Computed values

hexagonal Ga4In7 (#187) | r2SCAN | In 5s projected DOS at the Fermi level (states/eV per In atom): 0.11 | In 5p projected DOS at the Fermi level (states/eV per In atom): 0.30 | Ga 4s projected DOS at the Fermi level (states/eV per Ga atom): 0.095 | Ga 4p projected DOS at the Fermi level (states/eV per Ga atom): 0.27
Sr2Mg3Cu2 (C2/m) | r2SCAN | Sr 4d projected DOS at the Fermi level (states/eV per Sr atom): 0.74 | Cu 3d projected DOS at the Fermi level (states/eV per Cu atom): 0.050